Within DFT (r2SCAN), MnFe$_{2}$Co (I4/mmm, no. 139) is found to have a formation energy per atom of 0.04 eV/atom.